DFT results

Compound; Symmetry; Case; Theory; Remark; Result
LaPt4Zn; Cmmm, No. 65; Hg substitutional on Zn (Hg_{Zn}), 1 in 6; optB88-vdW; -; density of states within about 0.4 eV of the Fermi energy 0.432 states/eV per atom
La6RhSb2; P31m, No. 157; neutral interstitial N atom (N_{i}), 27-atom cell; r2SCAN+D3(BJ)-ATM; -; density of states within about 0.4 eV of the Fermi energy 0.984 states/eV per atom
Ni2PdPtSi2; P4mm, No. 99; Co substitutional on Ni (Co_{Ni}), 1 in 8; r2SCAN; -; density of states within about 0.4 eV of the Fermi energy 0.189 states/eV per atom
Au2MgY; Fm-3m, No. 225; Ni substitutional on Au (Ni_{Au}), 1 in 16; r2SCAN+rVV10; -; density of states within about 0.4 eV of the Fermi energy 0.504 states/eV per atom
Pd4Si3Sr2Zn; P-4m2, No. 115; -; HSE03; -; density of states within about 0.4 eV of the Fermi energy 0.436 states/eV per atom
CuGe3As4; Pmn21; Sb substituting for As (site 1 of 3), 1 in 16; r2SCAN+D3(BJ)-ATM; -; density of states within about 0.4 eV of the Fermi energy 0.239 states/eV per atom
AlCa2Ga; Cmcm, No. 63; -; v2-sregTM; -; density of states within about 0.4 eV of the Fermi energy 0.607 states/eV per atom
WC-type molybdenum mononitride; -; Zn substitutional on Mo (Zn_{Mo}), 12.5% Zn; PBEsol; -; density of states within about 0.4 eV of the Fermi energy 0.428 states/eV per atom
V13Pd3; Amm2; -; r2SCAN; -; density of states within about 0.4 eV of the Fermi energy 0.988 states/eV per atom
Mg3ZnLa4Sn4; C2/m; -; r2SCAN+SOC; -; "density of states within about 0.4 eV of the Fermi energy 0.451 states/eV per atom; ΔE_mix vs. I4/mmm MgLaSn and I4/mmm ZnLaSn 3.52 meV atom⁻¹"
La2Pd4Al3Si; P-4m2; -; r2SCAN+SOC; -; density of states within about 0.4 eV of the Fermi energy 0.591 states/eV per atom
Fe2MoV5; I4/mmm, No. 139; W substitutional on Mo (W_{Mo}), 1 in 4; PBEsol; -; density of states within about 0.4 eV of the Fermi energy 0.811 states/eV per atom
Ta5Nb2MoC8; C2/m; Ti substituting for Ta (site 1 of 4), 1 in 10; LDA; -; density of states within about 0.4 eV of the Fermi energy 0.339 states/eV per atom
AgAu2Ga2Sc; P-3m1, No. 164; Hf substitutional on Sc (Hf_{Sc}), 1 in 6; r2SCAN-L; -; density of states within about 0.4 eV of the Fermi energy 0.460 states/eV per atom
Sr2Ca3IrPd; P-1; -; r2SCAN; -; "density of states within about 0.4 eV of the Fermi energy 0.460 states/eV per atom; ΔE_mix vs. C2/m Sr2Ca3Ir2 and C2/m Sr2Ca3Pd2 -10.79 meV atom⁻¹"
rhombohedral bismuth; R-3m, No. 166; Rh substitutional (Rh_{Bi}), 1 in 32; r2SCAN+SOC; doubtful; density of states within about 0.4 eV of the Fermi energy 0.347 states/eV per atom